Calculated properties

| crystal | symmetry | system | functional | remark | result |
|---|---|---|---|---|---|
| Bi3SbTe6 | R-3m, #166 | O_{i} center, ordered alloy, chemical potentials referenced to the elemental phases | rev-vdW-DF2 with HSE06 band edges | a lower state may be missing; not checked against measurements | defect formation energy at mid-gap -0.78 eV; energetically most favorable charge state, Fermi level halfway between VBM and CBM 0.00 e |
| the aqueous equilibrium [TiO(H2O)5]²⁺ + C4H6O5 ⇌ [TiO(C4H6O5)(H2O)4]²⁺ + H2O | - | ligand, in any protonation state: L-malate | PBE0-D3(BJ)/SMD//B3LYP-D4 with 12 explicit outer waters | not checked against measurements, and ωB97M-V/SMD's mean absolute error on binding constants is 2.5 log units | common logarithm of the reaction equilibrium constant at 25 °C -0.1 |
| Zr-for-Si substitution at the Si-terminated CoSi2(111)/Ta-terminated TaN(0001) (WC-type) CSL interface | - | solute coverage 1 atom per 0.86 nm², 7:12 coincidence cell, 10.9° rotation, TaN strained -2.2% and -2.2% | r²SCAN | this method missed its lab check; an idealized interface, with no sites tried inside the TaN; the conductor would break within itself first | solute-induced change in the work of separation per solute atom in the Rice-Wang model, solute on the TaN side after fracture (negative = embrittling) 2.36 eV; ΔW_sep/A, solute on the TaN fracture surface 0.44 J/m² |
| bare Cu(100) surface | - | ordered monolayer of the carboxylic acid C13H23F3O2 (R-COOH → RCOO* + ½ H2, R = 12,12,12-trifluorododecyl), molecular coverage 4.51 nm⁻², 2 per periodic cell | BEEF-vdW on rev-vdW-DF2 geometries | not checked against measurements | ΔE_rxn per molecule (vs uncoated surface + gas, negative if favourable) -1.52 eV; Φ_bare 4.73 eV |
| diffusion of the pair of substitutional Mo and a vacancy on Ni sites along the (110) twin boundary in MnP-type NiSi | - | - | r²SCAN | not checked against measurements | activation energy for migration along [001] 2.34 eV; activation energy for migration along [1-10] 2.34 eV; lowest activation energy for migration along the boundary minus that in the bulk 0.25 eV; migration barrier in the easiest direction minus the bulk's, plus the segregation energy -0.72 eV |
| H-transfer step from adsorbed CH3CHOH to the Pt(111) surface, CH3CHOH* → CH2CHOH* + H* | - | - | optB88-vdW//rev-vdW-DF2 | the same calculation in rev-vdW-DF2 missed its lab check | activation energy from the adsorbed reactant 0.86 eV |
| amorphous La2O3 | - | reaction La-O + NH3 → La-NH2 + H-O of one molecule with one La-O bond, at one 2.34 Å bond picked as typical, with the attacked La bonded to 7 O, and the leaving O to 4 La at angles of 96°, 102° and 102° to the bond | r²SCAN on r²SCAN+rVV10 geometries | barely checked against measurements; a learned potential made the glass; other bonds change too; probably about 0.2 eV too low, to judge by coupled cluster on molecules; the search is unsure in glasses with a metal; includes the molecule's move from another atom, where it may react more easily; the attacked bond doesn't fully break; a higher saddle may lie on the way | reaction barrier measured from the molecule's most stable state beside the bond 1.44 eV |
| Ni | Fm-3m, #225 | P–vacancy complex, ferromagnetic, P with 12 Ni neighbors, vacancy formation included, P referenced to gas-phase P2 | r²SCAN on rescaled RPBE geometries | not checked against measurements; this functional tends to overestimate metals' moments | solution energy without ZPE correction -1.66 eV; dissolution energy with RPBE zero-point correction -1.66 eV |
| monoclinic HfO2 | - | (Sc_{Hf} + W_{Hf}) complex, ground-state configuration in each charge state | HSE06 | not checked against measurements | (+/0) level relative to the valence band maximum 3.04 eV; linear pressure coefficient of ε(+1/0) − E_VBM 5 meV/GPa; shift per unit pressure of the (+1/0) trap depth measured from the conduction band edge, E_C − E_T -5 meV/GPa |
| GaSb | F-43m | in compression along [100], other stresses relaxed | r²SCAN | - | elastic strain energy per atom under a compressive strain of 0.8% 0.4 meV per atom; elastic strain energy per atom under a compressive strain of 2% 2.3 meV per atom; elastic strain energy per atom under a compressive strain of 4% 9.0 meV per atom; elastic strain energy per atom under a compressive strain of 6% 19.9 meV per atom; elastic strain energy per atom under a compressive strain of 8% 34.7 meV per atom; elastic strain energy per atom under a compressive strain of 10% 52.9 meV per atom |
| [In(C5H8NO2)(H2O)4]²⁺ in aqueous solution | - | octahedral, singlet, ligand bound by 1 amine N and 1 carboxyl O; ligand, in any protonation state: L-prolinate | B3LYP-D4/C-PCM with no outer waters | - | O-H bond distance (most positive H) 0.974 angstrom; ZPVE 615.1 kJ/mol; ligancy of In 6 |
| clean (11-20) surface of InN | - | reaction AlCl3(g) → AlCl2* + Cl* (dissociative adsorption; AlCl2 goes to the In atom and Cl to the N atom) at two bonded surface atoms (bare In and bare N), cell cross-section 1.40 nm² parallel to the surface | RPBE//r²SCAN+rVV10 | r2SCAN+rVV10 missed its lab check on barriers; a lower path may exist | forward reaction barrier from the adsorbed state 3.16 eV; apparent barrier referenced to separated reactants 0.81 eV; activation energy of the reverse reaction 0.53 eV |
| CF2C(O)O* → CF2* + CO2* on Rh(100) | - | - | harmonic transition-state theory on r²SCAN+rVV10//rev-vdW-DF2 | the same calculation in rev-vdW-DF2 missed its lab check on barriers | log10 k_fwd (s⁻¹) at 200 °C 4.3; log10 k_fwd (s⁻¹) at 300 °C 6.0; log10 k_fwd (s⁻¹) at 400 °C 7.1; base-10 logarithm of the per-site reverse rate constant in s⁻¹ at 300 °C and unit coverages 1.4 |
| SiH3N(CH3)2(ads) → N(CH3)2(ads) + SiH3(ads) on Si-terminated MoSi2(112) (tetragonal phase) precovered with 1.8×10¹⁴ C6H6 per cm² | - | 1.65 nm² of surface per periodic cell | optB88-vdW//rev-vdW-DF2 | the same calculation in rev-vdW-DF2 missed its lab check on clean surfaces' barriers; the barrier may be too high, as the path starts above the reactants' lowest state; the surface itself rearranges; the clean surface's cell may differ in width | change in apparent activation energy relative to the clean surface, both measured from the gas phase 1.12 eV |
| SiO2 on Si0.75Ge0.25(110) strained to Si | - | Si dangling bond (backed by three Si, a centre of the Pb family) with added Cl near the interface, 1.0 Å into the Si0.75Ge0.25 from interface 1 | r²SCAN | one site in one model; the site was built around H, so may be tight; a lower structure may be missing; not checked against measurements | chlorine binding energy (positive when bound, relative to the free atom) for a charge-conserving reaction at q = 0 3.88 eV; Cl binding energy E_b (free-atom reference, E_F at the Si0.75Ge0.25 VBM, positive = bound) 3.88 eV; binding energy with respect to free atomic chlorine for a mid-gap Fermi level in Si0.75Ge0.25 (positive means favourable) 3.88 eV; Cl binding energy E_b (free-atom reference, positive if bound, E_F at the Si0.75Ge0.25 CBM) 3.73 eV |
| clean, distorted cubic TaN(100) surface | - | N atom (in C6H18N3Sn; bonded to 2 C and Sn, and to Ta of the surface; one of 2 alike) of reacted Sn(NMe2)4 (split into C6H18N3Sn (on Ta) and C2H6N (on Ta)), surface coverage 0.65 nm⁻² | r²SCAN on r²SCAN+rVV10 geometries | the thin slab distorts; the surface is metastable, as it has a lower form; other products may be lower | ground-state Bader charge of N -1.25 e; Bader charge on N in the core-hole state, including the charge of the hole -1.20 e; gain in QTAIM electron population of the adsorbate due to the core hole (exaggerates the charge transfer) 0.53; range of initial-state N 1s core-level shifts among like atoms (max − min) 0.14 eV |